DFT results

At the PET-OMAD-S (machine-learned potential) level, Ag2Te [P212121] shows an ω_max(Γ) of the simulation cell of 167.7 1/cm. According to DFT-r2SCAN, rhombohedral barium strontium tungsten oxide (Ba2SrW2O9) [R-3m] has an ω_max(Γ) of the simulation cell of 884.7 1/cm. At the DFT-r2SCAN level, orthorhombic Hg4Se2STe [Amm2] shows an ω_max(Γ) of the simulation cell of 228.3 1/cm and an enthalpy of mixing ΔH_mix from the Amm2 end members Hg4S3Te and Hg4Se3Te of 4.501 meV/atom. At the DFT-HSE06 level, monoclinic AlInGa2P3As [Cm] shows an ω_max(Γ) of the simulation cell of 441.3 1/cm and an enthalpy of mixing ΔH_mix from the Fmm2 end members In2Ga2P3As and Al2Ga2P3As of -1.477 meV/atom. According to DFT-r2SCAN, rhombohedral SrAlGaB2O7 [R3] has an ω_max(Γ) of the simulation cell of 1286 1/cm. At the DFT-r2SCAN level, cubic lithium titanium iridium silicide (LiTiIrSi) [F-43m] shows an ω_max(Γ) of the simulation cell of 485.3 1/cm. At the DFT-r2SCAN level, tetragonal cesium lithium zinc sulfide (CsLiZnS2) [I-4m2] shows an ω_max(Γ) of the simulation cell of 434.8 1/cm. At the MACE-MPA-0 (machine-learned potential) level, Cs2NaAsBr5Cl [I4mm] shows an ω_max(Γ) of the simulation cell of 192.6 1/cm and an enthalpy of mixing ΔH_mix from the Fm-3m end members Cs2NaAsBr6 and Cs2NaAsCl6 of 1.474 meV/atom. According to SOGGA, Mg2SnO4 [Pbam] has an ω_max(Γ) of the simulation cell of 678.2 1/cm. At the DFT-PBEsol level, NaCl-type BaS shows an ω_max(Γ) of the simulation cell of 173.2 1/cm. At the SevenNet-0 (machine-learned potential) level, orthorhombic strontium lead oxide (Sr2PbO4) [Cmce] shows an ω_max(Γ) of the simulation cell of 587.2 1/cm. According to MACE-MPA-0 (machine-learned potential), ZrHf2O [Cmmm] has an ω_max(Γ) of the simulation cell of 365.9 1/cm. According to DFT-HSE06, monoclinic MgZnCd2STe3 [Pm] has an ω_max(Γ) of the simulation cell of 311.6 1/cm and an enthalpy of mixing ΔH_mix from the Pm end members MgZn3STe3 and MgCd3STe3 of 3.722 meV/atom. At the DFT-r2SCAN level, monoclinic mercury tungsten oxide (Hg2WO4) [C2/c] shows an ω_max(Γ) of the simulation cell of 908.8 1/cm. According to DFT-r2SCAN, orthorhombic GaAlB2Sb4 [Pmm2] has an ω_max(Γ) of the simulation cell of 525.0 1/cm and an enthalpy of mixing ΔH_mix from the Pmm2 end members GaAl3Sb4 and GaB3Sb4 of 108.0 meV/atom. At the PBE0 level, triclinic tantalum vanadium oxide (TaVO5) [P-1] shows an ω_max(Γ) of the simulation cell of 1006 1/cm and an enthalpy of mixing ΔH_mix from the C2/c end members Ta2O5 and V2O5 of 23.07 meV/atom. At the DFT-HSE06 level, MnHgCl2 [C2/m] (+0.8% biaxial strain in the (010) plane) (remark: doubtful: it relaxed to a cell whose proportions differ from the given one's by over 8%) shows an ω_max(Γ) of the simulation cell of 264.8 1/cm, a maximum site-projected spin moment of 4.623 Bohr magnetons, an E_strain of 0.202 meV/atom and a half-trace of the in-plane stress tensor (compression negative) of 0.135 GPa. According to DFT-HSE06, tetragonal lanthanum manganese cobalt germanide (LaMnCoGe2) [I-4m2] (remark: doubtful) has an ω_max(Γ) of the simulation cell of 425.7 1/cm and an enthalpy of mixing ΔH_mix from the I4/mmm end members LaMn2Ge2 and LaCo2Ge2 of -94.12 meV/atom. According to HSE06+D3(BJ), monoclinic BiSeBr [P2_1/m] has an ω_max(Γ) of the simulation cell of 189.3 1/cm. According to rVV10, rhombohedral zirconium selenide (ZrSe2) [R-3m] has an ω_max(Γ) of the simulation cell of 241.7 1/cm. According to DFT-r2SCAN, tetragonal lithium aluminum iodide (LiAlI4) [I-4] has an ω_max(Γ) of the simulation cell of 344.6 1/cm. At the DFT-r2SCAN level, CsKSb2O4 [C2] shows an ω_max(Γ) of the simulation cell of 622.5 1/cm and an enthalpy of mixing ΔH_mix from the C2/c end members CsSbO2 and KSbO2 of 21.21 meV/atom. At the PET-OMat-S (machine-learned potential) level, monoclinic calcium lanthanum palladium arsenide (CaLaPd2As2) [C2/m] shows an ω_max(Γ) of the simulation cell of 218.9 1/cm. According to PET-OMat-S (machine-learned potential), tetragonal Hf-Al compound Hf2Al [I4/mcm] has an ω_max(Γ) of the simulation cell of 407.3 1/cm. At the DFT-r2SCAN level, CaFeOS [P21] (+2.4% biaxial strain in the (100) plane) shows an ω_max(Γ) of the simulation cell of 570.8 1/cm, a maximum site-projected spin moment of 3.195 Bohr magnetons, an E_strain of 8.365 meV/atom and a half-trace of the in-plane stress tensor (compression negative) of 3.141 GPa. At the DFT-PBEsol level, orthorhombic tantalum oxide (Ta2O5) [Pmmn] ((001) plane strained biaxially by +1.5%) shows an ω_max(Γ) of the simulation cell of 931.3 1/cm, an E_strain of 10.07 meV/atom and a half-trace of the in-plane stress tensor (compression negative) of 7.787 GPa. At the DFT-PBEsol level, triclinic indium iron fluoride (InFeF6) [P-1] (uniaxial [11-20] strain of -0.5%) shows an ω_max(Γ) of the simulation cell of 592.1 1/cm, a maximum site-projected spin moment of 4.039 Bohr magnetons, an E_strain of 0.029 meV/atom and a uniaxial stress σ (positive in tension) of -0.132 GPa. At the DFT-r2SCAN level, HgPbSe2 [P-4m2] shows an ω_max(Γ) of the simulation cell of 157.9 1/cm and an enthalpy of mixing ΔH_mix from the F-43m end members HgSe and PbSe of 38.16 meV/atom. According to DFT-PBEsol, A15 Mo3Al [Pm-3n] has an ω_max(Γ) of the simulation cell of 354.7 1/cm, a polycrystalline Poisson's ratio ν (Hill average) of 0.269, a polycrystalline longitudinal elastic wave velocity vl of 6.866 km s⁻¹, a S-wave velocity of the polycrystalline material of 3.858 km s⁻¹ and a θD from elastic constants of 520.0 K. At the PET-OMat-S (machine-learned potential) level, orthorhombic AlGa2P2Sb [Imm2] shows an ω_max(Γ) of the simulation cell of 395.1 1/cm. At the DFT-r2SCAN level, orthorhombic Ba2Pt2SnSbGe4 [Amm2] shows an ω_max(Γ) of the simulation cell of 212.1 1/cm and an enthalpy of mixing ΔH_mix from the I4mm end members BaPtSnGe2 and BaPtSbGe2 of 1.684 meV/atom. According to DFT-PBEsol, Pb2SnSTe2 [Cm] has an ω_max(Γ) of the simulation cell of 175.8 1/cm.